Computed values

In3AlBi4 [Pm] by DFT (PBEsol) -> lowest optical phonon at the zone centre (negative if imaginary) 15.14 cm⁻¹